Calculated properties

N on O's site near the interface of Al2O3 on Al0.25Ga0.75N(0001), 2.8 Å into the amorphous Al2O3 from interface 1, the Ga face, (0001), of Al0.25Ga0.75N against Al2O3, at a site bonded to 4 Al; r²SCAN (remark: one site in one model; includes a wider rearrangement of the stack; its depth differs with its charge; the same calculation in HSE06 missed its lab check); disproportionation energy U_eff for 2 D^q → D^(q+1) + D^(q−1), q = +2: 0.31 eV; disproportionation energy U_eff for 2 D^q → D^(q+1) + D^(q−1), q = +1: 1.21 eV; disproportionation energy U_eff for 2 D^q → D^(q+1) + D^(q−1), q = 0: -1.08 eV